Simulation summary

| compound | system | functional | remark | Δ(E_CBM − EF) at the top interface relative to the stoichiometric termination [eV] |
|---|---|---|---|---|
| a shorted capacitor of polar (Pca21) Hf0.5Zr0.5O2 (001) between Ti-ended TiN(111) electrodes | 8 cation planes thick, ordered alloy, rock-salt TiN strained to fit the film, abrupt single-domain model, polarization counted from cubic fluorite, with V in place of all the outermost cations and 1/2 O added for each outermost cation at its top interface, polarized away from the top interface | PBEsol on r2SCAN+rVV10 geometries | not checked against measurements; some inner layers became distorted; sensitive to spin; the reference film became distorted at an interface | 1.11 |
| orthorhombic (Pca2_1) Hf0.5Zr0.5O2(001) ferroelectric capacitor with W(110) electrodes at zero bias | 8 cation planes thick, ordered alloy, bcc W strained to fit the film, abrupt single-domain model, polarization counted from cubic fluorite, with Mg in place of all the outermost cations and 1 O removed for each outermost cation at its top interface, polarized away from the top interface | LDA on r2SCAN+rVV10 geometries | not checked against measurements; the film became distorted at an interface | 1.03 |
| a shorted capacitor of polar (Pca21) Hf0.5Zr0.5O2 (001) between Mo(110) electrodes | 8 cation planes thick, ordered alloy, bcc Mo strained to fit the film, single domain, polarization counted from cubic fluorite, with In in place of all the outermost cations and 1/2 O removed for each outermost cation at its top interface, polarized away from the top interface | RPBE on r2SCAN+rVV10 geometries | not checked against measurements; an interface reacted | 1.64 |
| capacitor stack at 0 V (film: wurtzite Al0.67Sc0.33N (0001), both electrodes: Ru (0001)) | 8 cation planes thick, ordered alloy with zigzag chains of the rarer cation, hcp Ru strained to fit the film, abrupt single-domain model, with 1 N added for each outermost cation at its top interface, polarized away from the top interface | PBEsol on r2SCAN+rVV10 geometries | not checked against measurements | 0.91 |